First-principles data

HSE06-D3(BJ)//r2SCAN+rVV10 run on Ge(111):Cl, reaction GeCl2(g) + Cl* → GeCl3* (insertion in a surface bond) at a surface Ge atom, 1.25 nm² supercell (remark: not checked against measurements) finished: activation barrier relative to the adsorbed state = 0.97 eV, apparent barrier referenced to separated reactants = 0.57 eV, reverse barrier height Eb,rev = 0.95 eV, overall kinetic barrier (largest cumulative energy climb between any state and a later one) = 0.97 eV
r2SCAN+rVV10 run on (0001) surface of β-Si3N4 with 6.0 NH2 nm⁻² and 6.0 NH nm⁻², etch step (*N)SiF3 + HCl(g) + H2O(g) → *NH + H2O(g) + SiClF3(g) (HCl breaking the last Si-N back bond, with H2O as the proton's relay; once the site has reacted with 2 HF; the site also has a dative bond), 1.50 nm² supercell (remark: this method missed its lab check on barriers; a higher saddle may lie on the way; other bonds change too; the reference surface relaxed to a lower form; the saddle covers only a later part of the step) finished: activation barrier relative to the adsorbed state = 1.35 eV, energy of the TS referenced to the separated reactants = -0.36 eV, Ea,overall (largest rise from any state to a later one, incl. desorption) = 1.71 eV
ωB97M-V//r2SCAN+rVV10 run on H-covered GaN(000-1), reaction SiH2Cl2(g) + H* → SiH2Cl* + HCl(g) (exchange with a surface group; the molecule's Cl atom bonds to the surface group's H atom, and the rest of the molecule stays on the surface) at a surface N atom, H on three top atoms in four, 1.05 nm² cell (remark: not checked against measurements; the products lie above the transition state; the saddle covers only part of the step) finished: activation barrier relative to the adsorbed state = 0.06 eV, apparent barrier referenced to separated reactants = -1.68 eV, Ea,overall incl. desorption (largest energy increase from any state to a later one) = 1.94 eV
rev-vdW-DF2//r2SCAN+rVV10 run on SiO2(101) (α-cristobalite, 4.9 single silanols/nm²), reaction O-SiH3* + HCOOH → O-SiH2(O2CH)* + H2 (co-reactant's ligand exchange; following O-H* + SiH3(NiPr2) → O-SiH3* + HNiPr2; the grafted Si is bonded to one O of the surface), cell area 1.63 nm² (remark: r2SCAN+rVV10 missed its lab check on barriers) finished: energy barrier relative to the adsorbed reactants = 1.23 eV, E(TS) − E(separated reactants) = 0.50 eV, reverse activation barrier Ea,r with respect to the adsorbed products = 1.37 eV
PBE0-D3(BJ) on r2SCAN+rVV10 geometries run on amorphous ZnSnO3, reaction Zn-O + H2 → Zn-H + H-O of one molecule with one Zn-O bond, at the bond with the lowest transition state found (remark: barely checked against measurements; a learned potential made the glass; probably about 0.2 eV too low, to judge by coupled cluster on molecules; the search is unsure in glasses with a metal; reducing the cations instead may be far more favourable; the molecule may have easier ways to react) finished: reaction barrier measured from the molecule's most stable state beside the bond = 0.37 eV
RPBE//r2SCAN+rVV10 run on Y2O3(111) (bixbyite, Ia-3, fluorinated surface, 3.1 F/nm²), ligand transfer F* + SiHCl(CH3)2 → Cl* + SiHF(CH3)2, which hands Cl to a top Y atom (originally bonded to 3 O and 3 F), 1.94 nm² supercell (remark: r2SCAN+rVV10 missed its lab check on barriers; the reagent may bind far more strongly at the surface's O) finished: activation barrier relative to the adsorbed state = 1.21 eV, Ea,overall (largest rise from any state to a later one, incl. desorption) = 1.38 eV
r2SCAN+rVV10 run on clean GaAs(111)A-2×2, reaction AsH2C(CH3)3(g) → AsHC(CH3)3* + H* (dissociative adsorption; AsHC(CH3)3 goes to the Ga atom and H to the As atom) at two bonded surface atoms (bare Ga and bare As), 1.66 nm² cell (remark: this method missed its lab check on barriers) finished: activation barrier relative to the adsorbed state = 1.14 eV, apparent barrier referenced to separated reactants = 0.38 eV, reverse barrier height Eb,rev = 1.00 eV, overall kinetic barrier (largest cumulative energy climb between any state and a later one) = 1.14 eV
PBE0-D3(BJ) on r2SCAN+rVV10 geometries run on amorphous Nb2O5, reaction Nb-O + CH3OH → Nb-OCH3 + H-O of one molecule with one Nb-O bond, at one 1.83 Å bond picked as typical, with the attacked Nb bonded to 5 O, and the leaving O to 2 Nb at an angle of 136° to the bond (remark: barely checked against measurements; a learned potential made the glass; other bonds change too; probably about 0.2 eV too low, to judge by coupled cluster on molecules; the search is unsure in glasses with a metal; includes the molecule's move from another atom, where it may react more easily; the attacked bond doesn't fully break; the search may have missed a lower form) finished: reaction barrier measured from the molecule's most stable state beside the bond = 0.94 eV
rev-vdW-DF2 on r2SCAN+rVV10 geometries run on a-Ta3N5, reaction Ta-N + CH3OH → Ta-OCH3 + H-N of one molecule with one Ta-N bond, one bond selected for low ETS, r = 1.98 Å, CN(attacked Ta) = 5 N, CN(leaving N) = 3 Ta, θ(Ta–N–Ta) = 95° and 159° relative to the bond (remark: barely checked against measurements; a learned potential made the glass; other bonds change too; probably about 0.2 eV too low, to judge by coupled cluster on molecules; the search is unsure in glasses with a metal; includes the molecule's move from another atom, where it may react more easily; the attacked bond doesn't fully break) finished: reaction barrier measured from the molecule's most stable state beside the bond = 0.57 eV
r2SCAN+rVV10 run on bare α-Al2O3(0001), reaction Zr(NEtMe)4 → Zr(NEtMe)3* + NEtMe* (dissociative adsorption), cell area 1.37 nm² (remark: this method missed its lab check on barriers) finished: energy barrier relative to the adsorbed reactants = 0.72 eV, E(TS) − E(separated reactants) = -5.83 eV, energy barrier in the reverse direction = 0.05 eV
r2SCAN+rVV10 run on clean Si(111)-(2×2) adatom reconstruction, reaction In(CH3)3(g) → In(CH3)2* + CH3* (dissociative adsorption; In(CH3)2 goes to the Si rest atom and CH3 to the Si adatom) at an adatom and the nearest rest atom (bare Si and bare Si), 1.54 nm² supercell (remark: this method missed its lab check on barriers) finished: activation barrier relative to the adsorbed state = 0.04 eV, apparent barrier referenced to separated reactants = -1.12 eV, reverse barrier height Eb,rev = 1.75 eV
rev-vdW-DF2//r2SCAN+rVV10 run on SnF4(001), ligand transfer F* + Ga(CH3)3 → CH3* + GaF(CH3)2, which hands CH3 to a top Sn atom (originally bonded to 6 F), 1.65 nm² cell (remark: r2SCAN+rVV10 missed its lab check on barriers; its electronic state is in doubt) finished: activation barrier relative to the adsorbed state = 0.53 eV
HSE06-D3(BJ)//r2SCAN+rVV10 run on monoclinic ZrO2(-111) with a hydroxylated surface: terminal OH 2.3 nm⁻², bridging OH 2.3 nm⁻², H2O 2.3 nm⁻², reaction O-H* + Ti(NMe2)4 → O-Ti(NMe2)3* + HNMe2 (first ligand exchange), 1.33 nm² supercell (remark: r2SCAN+rVV10 missed its lab check on barriers; a barrierless path may exist; a lower path may exist) finished: activation barrier relative to the adsorbed state = 0.23 eV, apparent barrier referenced to separated reactants = -0.92 eV, Eb,rev referenced to the adsorbed products = 0.52 eV, Ea,overall incl. desorption (largest energy increase from any state to a later one) = 0.23 eV
r2SCAN+rVV10 run on bare GaSb(110), etch step *GaCl + HCl(g) → *GaCl-Cl + H (on 1 Sb) (HCl splitting its H-Cl bond; once the site has reacted with 1 HCl), 1.58 nm² cell (remark: not checked against measurements; a higher saddle may lie on the way; the saddle covers only a later part of the step) finished: activation barrier relative to the adsorbed reactants = 0.34 eV, ΔE‡ measured from the separated reactants = -0.30 eV
HSE06-D3(BJ)//r2SCAN+rVV10 with a ωB97M-V cluster correction run on Si0.5Ge0.5(100)-(2×1):H (one H per dimer atom), etch step (*Ge)(*Si)GeF2 + HF(g) → (*Ge)GeF3 + *SiH (HF breaking the Ge-Si back bond; once the site has reacted with 1 HF), at the Ge initially bonded to F at 1.75 and 1.77 Å, Si at 2.39 Å and Ge at 2.43 Å, breaking its 2.39 Å bond, 1.22 nm² cell (remark: r2SCAN+rVV10 missed its lab check on barriers; one random arrangement of the alloy) finished: activation barrier relative to the adsorbed reactants = 2.20 eV, ΔE‡ measured from the separated reactants = 1.81 eV, back-reaction barrier = 2.09 eV